Simulation summary

crystal  case  functional  remark  result
H interstitial in amorphous In-Ga-O (In:Ga = 1:5)  180-atom sample no. 4, Fermi level at the conduction band minimum, against ½H2  HSE06  a learned potential made the glass; not checked against measurements  site-minimum formation energy, charge +1 -0.55 eV; defect formation energy at the lowest-energy site (q = -1, only the hydride counted for q = -1) -0.02 eV
V_O defect in amorphous InGaZnO₄ generated with a cooling rate of 270 K/ps  168-atom sample no. 7, Fermi level at the conduction band minimum, against ½O2  r2SCAN  a learned potential made the glass; not checked against measurements; corrected for the glass's own relaxation  site-minimum formation energy, charge +2 1.82 eV
H interstitial in amorphous In-Ga-O (In:Ga = 2:1)  180-atom sample no. 2, Fermi level at the conduction band minimum, against ½H2  HISS  a learned potential made the glass; not checked against measurements; includes a lasting rearrangement of the glass  lowest formation energy over all sites for a hydroxyl next to two trapped electrons at charge -1 0.34 eV
H interstitial in amorphous In-Ga-O (In:Ga = 1:1)  180-atom sample no. 5, Fermi level at the conduction band minimum, against ½H2  HSE06 (relaxed in HSE06)  a learned potential made the glass; not checked against measurements; includes a lasting rearrangement of the glass  lowest formation energy over all sites for a hydroxyl next to two trapped electrons at charge -1 0.16 eV
interstitial H in amorphous In-Ga oxide (In:Ga = 3:1)  180-atom sample no. 4, Fermi level at the conduction band minimum, against ½H2  r2SCAN  a learned potential made the glass; not checked against measurements  site-minimum formation energy, charge +1 -1.32 eV; defect formation energy at the lowest-energy site (q = -1, only the hydride counted for q = -1) 1.27 eV
hydrogen interstitial defect in amorphous In-Ga-Zn oxide of metal composition In:Ga:Zn = 10:1:1  177-atom sample no. 2, Fermi level at the conduction band minimum, against ½H2  DD-PBE0  a learned potential made the glass; not checked against measurements; includes a lasting rearrangement of the glass  lowest formation energy over all sites for a hydroxyl next to two trapped electrons at charge -1 0.50 eV
hydrogen interstitial defect in amorphous In-Ga-Zn oxide of metal composition In:Ga:Zn = 4:1:1  174-atom sample no. 1, Fermi level at the conduction band minimum, against ½H2  DD-PBE0  a learned potential made the glass; not checked against measurements  site-minimum formation energy, charge +1 -1.35 eV; defect formation energy at the lowest-energy site (q = -1, only the hydride counted for q = -1) 0.76 eV
hydrogen interstitial defect in amorphous In-Ga-Zn oxide of metal composition In:Ga:Zn = 2:3:1  174-atom sample no. 2, Fermi level at the conduction band minimum, against ½H2  HISS  a learned potential made the glass; not checked against measurements; includes a lasting rearrangement of the glass  lowest formation energy over all sites for a hydroxyl next to two trapped electrons at charge -1 -0.28 eV
H interstitial in amorphous In-Zn-O (In:Zn = 2:1)  168-atom sample no. 2, Fermi level at the conduction band minimum, against ½H2  r2SCAN  a learned potential made the glass; not checked against measurements; the trap may ionise in a larger cell; includes a lasting rearrangement of the glass  lowest formation energy over all sites for a hydroxyl next to two trapped electrons at charge -1 0.54 eV
an O vacancy in amorphous In-Ga-Zn oxide (In:Ga:Zn = 1:3:2)  mean over samples, Fermi level at the conduction band minimum, against ½O2  DD-PBE0  a learned potential made the glass; not checked against measurements  site-minimum formation energy, charge +2 3.77 eV; site-minimum formation energy, charge 0 2.64 eV
hydrogen interstitial defect in amorphous In-Ga-Zn oxide of metal composition In:Ga:Zn = 1:4:1  174-atom sample no. 1, Fermi level at the conduction band minimum, against ½H2  r2SCAN  a learned potential made the glass; not checked against measurements  site-minimum formation energy, charge +1 -0.76 eV; defect formation energy at the lowest-energy site (q = -1, only the hydride counted for q = -1) 0.18 eV
vacant O site in amorphous In–Ga–Zn oxide (In:Ga:Zn = 2:1:3)  162-atom sample no. 1, Fermi level at the conduction band minimum, against ½O2  DD-PBE0  a learned potential made the glass; not checked against measurements  site-minimum formation energy, charge +2 1.67 eV; site-minimum formation energy, charge 0 2.31 eV
O-vacancy defect in an a-Ga-Zn-O film composition of Ga:Zn = 5:1 (atomic)  174-atom sample no. 5, Fermi level at the conduction band minimum, against ½O2  HSE06  a learned potential made the glass; not checked against measurements  site-minimum formation energy, charge +2 3.41 eV; site-minimum formation energy, charge 0 2.55 eV
O-vacancy defect in an a-In-Zn-O film composition of In:Zn = 1:1 (atomic)  mean over samples, Fermi level at the conduction band minimum, against ½O2  HSE06 (relaxed in HSE06)  a learned potential made the glass; not checked against measurements  site-minimum formation energy, charge +2 1.57 eV; site-minimum formation energy, charge 0 2.23 eV
an O vacancy in amorphous In-Ga-Zn oxide (In:Ga:Zn = 2:1:1)  171-atom sample no. 3, Fermi level at the conduction band minimum, against ½O2  HSE06 (relaxed in HSE06)  a learned potential made the glass; not checked against measurements  site-minimum formation energy, charge +2 1.87 eV; site-minimum formation energy, charge 0 2.42 eV
an O vacancy in amorphous In-Zn oxide (In:Zn = 1:5)  150-atom sample no. 3, Fermi level at the conduction band minimum, against ½O2  HSE06 (relaxed in HSE06)  a learned potential made the glass; not checked against measurements  site-minimum formation energy, charge 0 2.66 eV
hydrogen interstitial defect in amorphous In-Ga-Zn oxide of metal composition In:Ga:Zn = 2:1:2  161-atom sample no. 4, Fermi level at the conduction band minimum, against ½H2  r2SCAN  a learned potential made the glass; not checked against measurements; includes a lasting rearrangement of the glass  lowest formation energy over all sites for a hydroxyl next to two trapped electrons at charge -1 0.31 eV
interstitial H in amorphous Ga-Zn oxide (Ga:Zn = 1:1)  162-atom sample no. 4, Fermi level at the conduction band minimum, against ½H2  HISS  a learned potential made the glass; not checked against measurements  site-minimum formation energy, charge +1 -0.25 eV; defect formation energy at the lowest-energy site (q = -1, only the hydride counted for q = -1) -0.32 eV
interstitial H in amorphous In-Zn oxide (In:Zn = 5:1)  174-atom sample no. 4, Fermi level at the conduction band minimum, against ½H2  DD-PBE0  a learned potential made the glass; not checked against measurements  site-minimum formation energy, charge +1 -1.41 eV; defect formation energy at the lowest-energy site (q = -1, only the hydride counted for q = -1) 0.83 eV
interstitial H in amorphous In-Ga-Zn oxide (In:Ga:Zn = 3:1:1)  mean over samples, Fermi level at the conduction band minimum, against ½H2  r2SCAN  a learned potential made the glass; not checked against measurements  site-minimum formation energy, charge +1 -1.48 eV; defect formation energy at the lowest-energy site (q = -1, only the hydride counted for q = -1) 1.12 eV
H interstitial in amorphous Ga-Zn-O (Ga:Zn = 2:1)  168-atom sample no. 3, Fermi level at the conduction band minimum, against ½H2  DD-PBE0  a learned potential made the glass; not checked against measurements  site-minimum formation energy, charge +1 0.03 eV; defect formation energy at the lowest-energy site (q = -1, only the hydride counted for q = -1) -0.17 eV